Compound, Space group, Functional, Result
Y2Rh3Al9, Cmcm, r2SCAN meta-GGA, yttrium 4d density of states at the Fermi energy per eV per yttrium atom 0.65; rhodium 4d density of states at the Fermi energy per eV per rhodium atom 0.29; aluminum 3p density of states at the Fermi energy per eV per aluminum atom 0.22
Ba8MgIn2, C2/m, r2SCAN meta-GGA, barium 5d density of states at the Fermi energy per eV per barium atom 0.62; indium 5s density of states at the Fermi energy per eV per indium atom 0.017; indium 5p density of states at the Fermi energy per eV per indium atom 0.72
Mn2PdPt5, Pbam, r2SCAN meta-GGA, manganese 3d density of states at the Fermi energy per eV per manganese atom 0.22; palladium 4d density of states at the Fermi energy per eV per palladium atom 0.73; platinum 5d density of states at the Fermi energy per eV per platinum atom 0.80
Ca2NiZn, R3m, r2SCAN+rVV10, calcium 3d density of states at the Fermi energy per eV per calcium atom 0.44; nickel 3d density of states at the Fermi energy per eV per nickel atom 0.39; zinc 3d density of states at the Fermi energy per eV per zinc atom 0.010
CuSn2, Pnma, r2SCAN meta-GGA, copper 3d density of states at the Fermi energy per eV per copper atom 0.088; tin 5s density of states at the Fermi energy per eV per tin atom 0.095; tin 5p density of states at the Fermi energy per eV per tin atom 0.36
MoRu3, P-6m2, r2SCAN meta-GGA, molybdenum 4d density of states at the Fermi energy per eV per molybdenum atom 0.88; ruthenium 4d density of states at the Fermi energy per eV per ruthenium atom 0.90
Y2CoCuAl4, Amm2, r2SCAN meta-GGA, yttrium 4d density of states at the Fermi energy per eV per yttrium atom 0.57; cobalt 3d density of states at the Fermi energy per eV per cobalt atom 0.71; copper 3d density of states at the Fermi energy per eV per copper atom 0.061; aluminum 3p density of states at the Fermi energy per eV per aluminum atom 0.26
BaIn3, P63/mmc, r2SCAN meta-GGA, barium 5d density of states at the Fermi energy per eV per barium atom 0.64; indium 5s density of states at the Fermi energy per eV per indium atom 0.043; indium 5p density of states at the Fermi energy per eV per indium atom 0.41